gaseous YHEt2, name: diethylhydridoyttrium
functional: binary-encounter-Bethe (BEB) theory on G0W0 levels//ωB97X-D3(BJ)
remark: not checked against measurements
maximum total electron-impact ionization cross section: 18.6 Å²
electron energy E_max at peak ionization cross section: 66 eV

conversion of adsorbed Si2H6 to 2 SiH3 adsorbates on acac/Ru(0001) at a surface ligand density of 1.9 nm⁻², 1.59 nm² cell, acac: acetylacetonate
functional: rev-vdW-DF2
remark: not checked against measurements; an adsorbate has partly split; it may split as it lands; a bond is so stretched that an adsorbate may be little more than its pieces
Δ_rE for separately adsorbed species: -0.13 eV

ZrSiO4 (I41/amd), P on Si's site, charge -1
functional: DFT-r2SCAN
O Bader charge (mean of 3 atoms, 1.5 Å from defect centre): -1.46 e
Bader atomic charge at a single O site (distance to defect centre: 2.3 Å): -1.19 e
Bader atomic charge at a single Si site (distance to defect centre: 2.9 Å): 3.14 e
Bader atomic charge at a single Zr site (distance to defect centre: 2.9 Å): 2.72 e
Bader atomic charge at a single O site (distance to defect centre: 3.0 Å): -1.44 e
Bader atomic charge at a single Zr site (distance to defect centre: 3.2 Å): 2.74 e

polar orthorhombic HfO2 (Pca21, No. 29), W substituting for Hf, charge +1, spin 1/2, about C1 symmetry, nucleus: W with 7 O at 1.93 to 2.20 Å, part of the defect and with the most spin
functional: DFT-HSE06
remark: transition-metal guests' couplings missed their lab check; the electron may be partly the host's own; the orbital term is left out, and may be large; the isotropic part lacks core polarization; in a test radical the isotropic part was over 25% off the all-electron value
¹⁸³W anisotropic HFCC (A∥ − A_iso)/2: -33.9 MHz

HfN (Fm-3m, No. 225), one I atom captured by the N monovacancy, I neighbouring 6 Hf and 12 N, vacancy creation included, I from HI precursor giving off H2, N removed to its elemental phase
functional: RPBE on rescaled r2SCAN geometries
remark: not checked against measurements; the small cell strains the trapped impurity, raising its energy
solution energy E_sol excluding zero-point energy: 10.89 eV
ZPE-corrected solution energy (ZPE from r2SCAN): 10.93 eV

fcc Ir(111)/NaCl-type TiN(001) (2 atomic layers)/fcc Ir(111) stack, written from the bottom layer up, lattice-matched with 16:11:16 surface cells, strains up to 2.4%, close-packed rows misoriented by 4° at the lower interface and 4° at the upper, upper lead a twin of the lower
functional: DFT-PBEsol
remark: the same calculation in r2SCAN missed its lab check; an idealized interface
work of adhesion of the interface between the lower Ir and the TiN layer: 2.03 J/m²

Ge (Fd-3m, No. 227), substitutional Co on the Ge site at a perfect screw dislocation, Burgers vector 1/2⟨110⟩, line along ⟨110⟩, core structure: glide set, reconstructed with a double period, one defect per 16.1 Å of line
functional: HSE06 on r2SCAN geometries
remark: the same calculation in r2SCAN missed its lab check in Si; a lower bound; an electronic state is unsure
defect–dislocation binding energy (>0 attractive), Fermi level 48% up the band gap, core charge -1, bulk charge -2: 0.78 eV

amorphous indium zinc oxide with an atomic In:Zn ratio of 1:1, O atom (bonded to 1 In and 3 Zn; to 2 In and 2 Zn without the defect; 1.99 Å from the defect) at an O vacancy holding one H (charge -1; as H on metal; the missing O was bonded to 1 In and 2 Zn; nearest metals Zn at 1.7 Å, Zn at 1.9 Å, In at 2.1 Å, Zn at 3.3 Å and Zn at 3.5 Å)
functional: LAK on r2SCAN geometries
remark: such values missed their lab check; a learned potential made the glass; it may ionize in a larger cell; metals trap two of the electrons, and in HSE06 such forms are almost never as stable as charge +1
¹⁷O C_Q: 3.53 MHz

rhombohedral LaAlO3 (R-3c), Ru on La's site
functional: DFT-HSE06
emission linewidth at 300 K for electron capture by the 0 charge state: 0.67 eV

amorphous phase of In-Ga-Zn-O with 4:1:1 cation stoichiometry, O atom (bonded to 2 In and 2 Ga; 3.96 Å from the defect) at an O vacancy holding two H (charge 0; as two H on metals; the missing O was bonded to 3 In and 1 Zn; nearest metals In at 2.2 Å, Zn at 2.2 Å, In at 2.3 Å, In at 2.5 Å and Ga at 3.2 Å)
functional: DFT-r2SCAN
remark: not checked against measurements; a learned potential made the glass; with the core hole its sign may differ
initial-state chemical shift of the O 1s binding energy from its mean in the defect-free film: 0.24 eV
change in the atom's initial-state O 1s binding energy on introducing the defect: -0.05 eV

clean GaN(10-10), N atom (bonded to 2 C and Si, and to Ga of the surface) of intact adsorbed SiMe3(NMe2), 1.01 nm⁻² coverage
functional: r2SCAN on r2SCAN+rVV10 geometries
remark: at best metastable, as a reacted form is lower
ground-state Bader charge of N: -1.45 e
Bader atomic charge q(N) in the core-hole final state, hole charge counted: -1.29 e
adsorbate's uptake of Bader electrons in response to core ionisation (overstates the charge transfer): 0.22

amorphous Ga-Zn oxide (Ga:Zn = 5:1), O atom (bonded to 3 Ga; 2.64 Å from the defect) (the lower in coupling of 2 such) at an O vacancy with one H 4.0 Å away (charge +1; as H on metal; the missing O was bonded to 3 Ga; the metals nearest to the vacant site are Ga at 1.7 Å, Ga at 2.1 Å, Ga at 2.4 Å, Ga at 3.0 Å and Ga at 3.4 Å)
functional: LAK on r2SCAN geometries
remark: such values missed their lab check; a learned potential made the glass; includes a lasting rearrangement of the glass
¹⁷O C_Q: 4.51 MHz

adsorbed HCOOH on Mo(321) with preadsorbed Cl at 7.2 atoms/nm², 1.11 nm² surface supercell
functional: r2SCAN+rVV10//rev-vdW-DF2
remark: the same calculation in rev-vdW-DF2 missed its lab check on clean surfaces; the layer rearranges into a higher form than its reference, and a lower one may exist
energy of adsorption (negative = exothermic): -1.39 eV
change in adsorption energy relative to the clean surface (positive = weaker binding): 0.66 eV

monoclinic ZrO2, migration of the Co interstitial, path: the lowest for long-range travel along one line, charge +2
functional: DFT-PBEsol
remark: a change of spin could lower the barrier; a rival form or path lies close; the supercell may bias an open shell's anisotropy; not checked against measurements
lowest eigenvalue of the saddle-point elastic dipole tensor relative to the orientation-averaged ground state (positive for lattice expansion): 2.9 eV
middle eigenvalue of ΔP = P_saddle − ⟨P_ground state⟩, with ⟨ ⟩ the average over orientations (positive for lattice expansion): 4.4 eV
ΔP_max, largest principal elastic dipole of the transition state after subtracting the orientation-averaged ground-state dipole (positive for dilatation of the crystal): 14.0 eV

alpha-Al2O3 (R-3c, No. 167), Tc substituting for Al, total magnetic moment 3 μB for q = +1 and 2 μB for q = 0
functional: HISS
remark: such barriers missed their lab check, and real ones can be far lower
activation barrier for capture of a hole at charge 0, Marcus model: 2.43 eV

reaction SiF4* → SiF3* + F* on Si-terminated IrSi(011) (axes b < a < c) precovered with 15.3 Si per nm², 1.57 nm² surface supercell
functional: optB88-vdW//rev-vdW-DF2
remark: the same calculation in rev-vdW-DF2 missed its lab check on clean surfaces' barriers; the surface itself rearranges; the layer is metastable; DFT didn't follow the whole path; it binds differently on the clean surface
change in transition-state energy from the clean surface, with both energies relative to the gas: -0.03 eV